Calculated properties

* Cu2Al3 intermetallic [No. 164], Ag on the Al site (AgAl) (11-fold site), 1 out of 18: HSE DOS within ~0.4 eV of E_F 0.217 states/eV per atom
* Nb2V5Mo5 intermetallic [No. 12], neutral Mo on the Nb site (Mo(Nb)), supercell of 36 atoms: GGA-PBEsol DOS within ~0.4 eV of E_F 0.882 states/eV per atom
* Ti4C3As [No. 194], B on the C site (BC) (site 1 of 2), dopant: B, 16.7%: GGA-PBEsol DOS within ~0.4 eV of E_F 0.378 states/eV per atom
* L21 TiCu2Al: GGA-PBEsol DOS within ~0.4 eV of E_F 0.443 states/eV per atom
* Pd3Au4 [Immm]: GGA-PBEsol DOS within ~0.4 eV of E_F 0.709 states/eV per atom
* Zr5Sb3P [No. 193]: HSE DOS within ~0.4 eV of E_F 0.470 states/eV per atom
* iron cobalt nickel boride (Fe4Co3NiB4) [No. 38], Ru on the Fe site (RuFe) (site 2 of 3), 1 out of 12: r²SCAN DOS within ~0.4 eV of E_F 0.549 states/eV per atom, electron spin polarization in an energy window around E_F -47.90 %, net magnetic moment of the simulation cell (spin only) 40.23 μB, max. atomic spin moment m_s 2.643 μB
* MoNiAl10 intermetallic [No. 148]: r²SCAN DOS within ~0.4 eV of E_F 0.473 states/eV per atom